Computed values

r²SCAN+rVV10 run on clean ruthenium (0001) surface, reaction RuCp2 → C10H9Ru* + H* (dissociative adsorption), 1.01 nm² surface cell finished: zero-point correction to the activation barrier (from the adsorbed state) = -0.18 eV, zero-point correction to the transition-state energy (relative to the separated reactants) = -0.23 eV, zero-point correction to the adsorption energy before reaction = -0.06 eV, zero-point correction to the reaction energy (from the separated reactants to the product) = -0.20 eV
r²SCAN+rVV10 run on H-covered Al0.25Ga0.75N(0001)-2×2 with N adatoms, reaction Mg(C5H5)2(g) + H* → MgC5H5* + C5H6(g) (exchange with a surface group; the molecule's C atom bonds to the surface group's H atom, and the rest of the molecule stays on the surface) at a surface N adatom, 1.04 nm² cell (remark: one random arrangement of the alloy; the saddle covers only a later part of the step) finished: zero-point correction to the activation barrier (from the start of the path) = -0.12 eV, zero-point correction to the transition-state energy (relative to the separated reactants) = -0.14 eV
r²SCAN+rVV10 run on amorphous SiO2 with a surface OH density of 4.1 nm⁻², etch step (*O)3SiF + H2S(g) → (*O)2SiF(SH) + *OH (H2S breaking the Si-O back bond), Si site, starting coordination 1 F (1.58 Å) + 3 O (1.60, 1.61, 1.63 Å), rupture of the 1.63 Å bond, lateral cell area 1.45 nm² (remark: one patch of a glass that a learned potential made; one site of one small amorphous model; the reference surface relaxed to a lower form; the surface is metastable, as it has a lower form) finished: zero-point correction to the activation barrier (from the adsorbed state) = -0.06 eV, zero-point correction to the transition-state energy (relative to the separated reactants) = 0.01 eV, zero-point correction to the adsorption energy before reaction = 0.06 eV, zero-point correction to the reaction energy (from the separated reactants to the product) = 0.12 eV
r²SCAN+rVV10 run on H-covered (0001) surface of GaN, reaction H* + H* → H2(g) (recombinative desorption) at two neighbouring top atoms (B-H and Ga-H), H coverage of 3/4 monolayer, surface supercell of 1.05 nm² finished: zero-point correction to the activation barrier = -0.12 eV, zero-point correction to the reaction energy (to the separated products) = -0.20 eV
r²SCAN+rVV10 run on H-passivated Si(110), reaction GeCl4(g) + H* → GeCl3* + HCl(g) (exchange with a surface group; the two bonds swap partners) at a surface Si atom, 1.25 nm² supercell finished: zero-point correction to the activation barrier (from the adsorbed state) = -0.11 eV, zero-point correction to the transition-state energy (relative to the separated reactants) = -0.09 eV, zero-point correction to the adsorption energy before reaction = 0.01 eV, zero-point correction to the reaction energy (from the separated reactants to the separated products) = -0.04 eV
r²SCAN+rVV10 run on 4H-polytype SiC, (0001) surface with bilayer steps, remaining dangling bonds terminated by H, reaction CH3* + H* → CH4(g) (recombinative desorption) at an atom of a step's edge and the lower terrace's nearest (C-CH3 and Si-H), 2.62 nm² surface cell finished: zero-point correction to the activation barrier = -0.27 eV
r²SCAN+rVV10 run on β-Si3N4(0001) (NH2: 6.0 nm⁻², NH: 6.0 nm⁻²), etch step (*N)2(*NH)GeF + HCl(g) → (*N)2GeClF···*NH2 (HCl adding across the Ge-N back bond (to *NH); Ge in place of the reacting Si atom), 1.50 nm² surface cell (remark: a proton is already shared or passed in the adsorbed state) finished: zero-point correction to the activation barrier (from the adsorbed state) = -0.14 eV, zero-point correction to the adsorption energy before reaction = 0.14 eV
r²SCAN+rVV10 run on bare Mo(110), reaction MoO2Cl2 → MoOCl2* + O* (dissociative adsorption), 1.12 nm² cell (remark: other bonds change too) finished: zero-point correction to the activation barrier (from the start of the path) = -0.02 eV, zero-point correction to the transition-state energy (relative to the separated reactants) = -0.02 eV, zero-point correction to the reaction energy (from the separated reactants to the product) = 0.01 eV
r²SCAN+rVV10 run on aminated monoclinic-phase HfO2(001) whose surface holds 3.8 bridging NH2 and 3.8 bridging OH per nm², etch step *Hf + *OH + HF(g) + NH3(g) → *Hf-F + H2O(g) + NH3(g) (HF turning OH into H2O, with NH3 as the proton's relay), 1.06 nm² surface cell (remark: the surface is metastable, as it has a lower form) finished: zero-point correction to the activation barrier (from the adsorbed state) = -0.07 eV, zero-point correction to the transition-state energy (relative to the separated reactants) = 0.11 eV, zero-point correction to the co-adsorption energy of both molecules before reaction = 0.19 eV
r²SCAN+rVV10 run on clean Pd(111) slab, etch step CH3Cl(g) → CH3 (on 1 Pd) + Cl (on 3 Pd) (CH3Cl breaking its C-Cl bond), 1.05 nm² surface cell (remark: r2SCAN+rVV10's magnetism here may be an artefact) finished: zero-point correction to the activation barrier (from the adsorbed state) = -0.13 eV, zero-point correction to the transition-state energy (relative to the separated reactants) = -0.11 eV, zero-point correction to the adsorption energy before reaction = 0.02 eV, zero-point correction to the reaction energy (from the separated reactants to the product) = -0.05 eV
r²SCAN+rVV10 run on β-ZrF4(100), ligand transfer F* + AlCl(CH3)2 → CH3* + AlFCl(CH3), which hands CH3 to a top Zr atom (originally bonded to 6 F; already with 2 CH3 in place of as many F), 1.54 nm² cell (remark: the saddle may be that of another motion) finished: zero-point correction to the activation barrier (from the adsorbed state) = -0.02 eV, zero-point correction to the transition-state energy (relative to the separated reactants) = 0.04 eV
r²SCAN+rVV10 run on amorphous Al2O3 with 7.2 F per nm², ligand transfer F* + SiCl2(CH3)2 → Cl* + SiFCl(CH3)2, which hands Cl to a top Al atom (originally bonded to 2 O and 2 F), 1.11 nm² cell (remark: one patch of a glass that a learned potential made; the surface is metastable, as it has a lower form) finished: zero-point correction to the activation barrier (from the adsorbed state) = 0.00 eV, zero-point correction to the transition-state energy (relative to the separated reactants) = 0.03 eV, zero-point correction to the adsorption energy before reaction = 0.03 eV, zero-point correction to the reaction energy (from the separated reactants to the separated products) = 0.00 eV